Simulation summary

## low-pressure Mg3BN3(21-30) surface
r2SCAN meta-GGA results
surface energy: 1.2 J/m2

## NbAg3Te4 (space group P-43m)
r2SCAN+rVV10 results
energy of formation: -0.3 eV/atom